Calculated properties

diffusion of the pair of substitutional As and a vacancy on Si sites along the coincidence interface of tetragonal MoSi2(110) with Si-terminated 3C-SiC(111), commensurate 4:9 interface supercell, rotated 0.1°, SiC strained -2%/-2.3% | DFT (PBEsol) (remark: the same calculation in r2SCAN missed its lab check; an idealized interface) | segregation energy from the same defect in bulk MoSi2 (negative if bound) -0.81 eV
diffusion of the pair of substitutional B and a vacancy on Si sites along the (112)[1-10] symmetric tilt grain boundary in C11b MoSi2 | r2SCAN meta-GGA (remark: not checked against measurements) | segregation energy from the same defect in bulk MoSi2 (negative if bound) -3.07 eV